Calculated properties

K2CdCl4 [C2/m] by PBEsol => average volume per atom 26.7 Å3/atom
Fe12NiPd3 [Pm-3m] by HSE06 => density of states within about 0.4 eV of the Fermi energy 0.337 states/eV per atom, spin polarization near the Fermi level -24.01 %, maximum site-projected spin moment 3.417 Bohr magnetons
Au12Zn3Cu [Im-3m], +2.4% biaxial strain in the (001) plane by r²SCAN (remark: doubtful: the k-mesh, or the interpolation on it, may be too coarse) => density of states within about 0.4 eV of the Fermi energy 0.307 states/eV per atom
orthorhombic Co5Cu2 [Immm, #71] by EAM (force field) => Voigt–Reuss–Hill shear modulus 62.14 GPa, E_VRH 165.4 GPa, polycrystalline Poisson's ratio ν (Hill average) 0.331, aggregate compressional wave velocity VP 5.276 km s⁻¹, transverse sound velocity vt of the polycrystalline aggregate 2.651 km s⁻¹, Debye temperature (elastic) 394.3 K
triclinic Cu4Hg2SiGeS4Se4 [P1, #1], under biaxial strain of -2.4% in the (010) plane by PET-MAD-S 1.6 (machine-learned potential) => E(ε) − E(0) 9.471 meV per atom, average of the two in-plane principal stresses (tension taken as positive) -2.988 GPa
trigonal TiPt2Se3Te3 [P31m, #157], under biaxial strain of +2.4% in the (0001) plane by r²SCAN+D3(BJ) => strain perpendicular to the (0001) plane -5.393 %
tetragonal SrBi4O6Br2 [I4/mmm, #139] by r²SCAN+D3(BJ) => density of states within about 0.4 eV of the Fermi energy 0.138 states/eV per atom, Voigt–Reuss–Hill shear modulus 29.89 GPa, E_VRH 73.81 GPa, elastic stiffness coefficient c11 126.7 GPa, elastic stiffness coefficient c12 74.57 GPa, elastic stiffness coefficient c13 23.05 GPa
tetragonal TaIr3Ga2 [P4/mmm, #123], P = 5 GPa by PET-MAD-S 1.6 (machine-learned potential) => average volume per atom 14.2 Å3/atom
monoclinic LuAlCl6 [C2, #5] by mTASK (remark: doubtful) => direction-averaged hole mass mh (harmonic mean) 2.391 m_e
Ru2Si [P63/mmc] by PBEsol => average volume per atom 13.0 Å3/atom
ZrIn6 [Fm-3m] by LDA => lowest optical phonon frequency at Γ (imaginary shown as negative) 17.03 1/cm
LiNbO3-type ZnSnO3 [R3c, #161] by GLLB-SC (remark: doubtful) => direction-averaged hole mass mh (harmonic mean) 2.405 m_e
tetragonal Co4GeSi [P4/mmm, #123], in the Pt4GeSi lattice by PBEsol+SOC => net spin moment 0.56 μB per atom
trigonal TaNbSi3C5 [P3m1, #156], -2% [1-100] uniaxial strain by HSE06 => density of states within about 0.2 eV of the Fermi energy 0.215 states/eV per atom
rhombohedral MgHg2Be2Te5 [R3m, #160], P = 2 GPa by r²SCAN => average volume per atom 28.7 Å3/atom
orthorhombic Na3AsS4 [Pmn21, #31] by PBEsol => average volume per atom 26.9 Å3/atom
orthorhombic Li2FeGeSe4 [Pmn21, #31] by HSE06 => calculated band gap 1.90 eV
cubic HfZrPtCo [F-43m, #216] by r²SCAN => bulk modulus B 163 GPa
tetragonal MgCuZn2Se4 [I-42m, #121], +2% [100] uniaxial strain by r²SCAN => average volume per atom 23.1 Å3/atom
NbS2 [P-6m2] by LDA => calculated band gap 0.00 eV [measured: NbS2 (phase not stated): band gap = 0 eV (a metal, no gap)]
rhombohedral Ga3Al2PSb4 [R3m, #160] by MACE-MPA-0 (machine-learned potential) => lowest optical phonon frequency at Γ (imaginary shown as negative) 34.41 1/cm
tetragonal ZrTiPd2Cu2Al2 [P-4m2, #115], +0.75% [001] uniaxial strain by r²SCAN => density of states within about 0.2 eV of the Fermi energy 0.435 states/eV per atom, E(ε) − E(0) 0.242 meV per atom, applied uniaxial stress (σ > 0 for tension) 0.591 GPa
trigonal B6P3NSb2 [P3m1, #156] by LAK => density of states within about 0.4 eV of the Fermi energy 0.069 states/eV per atom
monoclinic Cu4MnTe3Se [Cm, #8] by MACE-MPA-0 (machine-learned potential) => E_f -0.15 eV atom⁻¹